With harmonic transition-state theory on rev-vdW-DF2, we obtain for the reaction SiF3CH3* → CH3* + SiF3* on Si/Ti-terminated C54-TiSi2(131) (axes a < b < c) (remark: this method missed its lab check on barriers; DFT didn't follow the whole path) a log10 of the rate constant of the forward reaction in s⁻¹ at 200 °C of 1.0, a log10 of the rate constant of the forward reaction in s⁻¹ at 300 °C of 2.8, a log10 of the rate constant of the forward reaction in s⁻¹ at 400 °C of 4.1, a log10 of the reverse rate constant in s⁻¹ at 300 °C, per site at unit coverages of 0.7 and a reactive sticking coefficient at 300 °C (log10) of -6.7. With harmonic transition-state theory on r²SCAN+rVV10//rev-vdW-DF2, we obtain for the reaction CH2CO* → CH2* + CO* on Si-terminated MnP-type RhSi(011) (axes b < a < c) precovered with 15.2 Si per nm² (1.58 nm² cell) (remark: the same calculation in rev-vdW-DF2 missed its lab check on clean surfaces' barriers) a log10 of the rate constant of the forward reaction in s⁻¹ at 200 °C of -6.6, a log10 of the rate constant of the forward reaction in s⁻¹ at 300 °C of -3.0, a log10 of the rate constant of the forward reaction in s⁻¹ at 400 °C of -0.5 and a reactive sticking coefficient at 300 °C (log10) of -2.4. Calculations on the HCl* to Cl* + H* step over Al-terminated D023 ZrAl₃(110) with harmonic transition-state theory on r²SCAN+rVV10//rev-vdW-DF2 (remark: the same calculation in rev-vdW-DF2 missed its lab check on barriers) yield a log10 of the rate constant of the forward reaction in s⁻¹ at 200 °C of 11.5, a log10 of the rate constant of the forward reaction in s⁻¹ at 300 °C of 11.5, a log10 of the rate constant of the forward reaction in s⁻¹ at 400 °C of 11.5, a log10 of the reverse rate constant in s⁻¹ at 300 °C, per site at unit coverages of -4.3 and a reactive sticking coefficient at 300 °C (log10) of -0.4. Calculations on the reaction HfCpCl3* + H* → HfCl3* + CpH* on Hf/N-terminated HfN(100) with harmonic transition-state theory on optB88-vdW//rev-vdW-DF2 (remark: the same calculation in rev-vdW-DF2 missed its lab check on barriers; the saddle is only one stage's, and another may be higher; DFT didn't follow the whole path) yield a common logarithm of the rate constant of the forward reaction in s⁻¹ per site, at 200 °C and unit coverages of -2.8, a common logarithm of the rate constant of the forward reaction in s⁻¹ per site, at 300 °C and unit coverages of -0.1, a common logarithm of the rate constant of the forward reaction in s⁻¹ per site, at 400 °C and unit coverages of 1.9 and a log10 of the reverse rate constant in s⁻¹ at 300 °C, per site at unit coverages of 9.5. Calculations on CCHCHC* → CHCHC* + C* on O-precovered Ru(0001) (9.8 O/nm²) (surface cell area 1.02 nm²) with harmonic transition-state theory on rev-vdW-DF2 (remark: this method missed its lab check on clean surfaces' barriers; the barrier may be too high, as the path starts above the reactants' lowest state) yield a log10 of the rate constant of the forward reaction in s⁻¹ at 200 °C of -10.9, a log10 of the rate constant of the forward reaction in s⁻¹ at 300 °C of -6.8, a log10 of the rate constant of the forward reaction in s⁻¹ at 400 °C of -3.9 and a log10 of the reverse rate constant in s⁻¹ at 300 °C, per site at unit coverages of 5.1. With harmonic transition-state theory on RPBE//rev-vdW-DF2, we obtain for the reaction CHNH* → CH* + NH* on Si-terminated HfSi(210) (axes b < c < a) a log10 of the rate constant of the forward reaction in s⁻¹ at 200 °C of 2.5, a log10 of the rate constant of the forward reaction in s⁻¹ at 300 °C of 4.4, a log10 of the rate constant of the forward reaction in s⁻¹ at 400 °C of 5.8 and a log10 of the reverse rate constant in s⁻¹ at 300 °C, per site at unit coverages of -4.7. With harmonic transition-state theory on RPBE//rev-vdW-DF2, we obtain for the decomposition of surface-bound N₂H₄ to surface-bound NH₂NH and H on Mo(110) with 4.5 coadsorbed N(CH₃)₂ per nm² (surface cell area 1.12 nm²) (remark: the layer rearranges into a higher form than its reference, and a lower one may exist; the reactant is unbound in this method, so this means little) a log10 of the rate constant of the forward reaction in s⁻¹ at 200 °C of 4.0, a log10 of the rate constant of the forward reaction in s⁻¹ at 300 °C of 5.4 and a log10 of the rate constant of the forward reaction in s⁻¹ at 400 °C of 6.4. With harmonic transition-state theory on optB88-vdW//rev-vdW-DF2, we obtain for the loss of one H atom from adsorbed CH₃CHI to the Cu(111) surface, leaving CH₂CHI* and H* (remark: the same calculation in rev-vdW-DF2 missed its lab check on barriers; only an estimate, as no saddle converged; further bonds break past the saddle) a log10 of the rate constant of the forward reaction in s⁻¹ at 200 °C of -1.3, a log10 of the rate constant of the forward reaction in s⁻¹ at 300 °C of 1.2, a log10 of the rate constant of the forward reaction in s⁻¹ at 400 °C of 2.9 and a log10 of the reverse rate constant in s⁻¹ at 300 °C, per site at unit coverages of 5.0.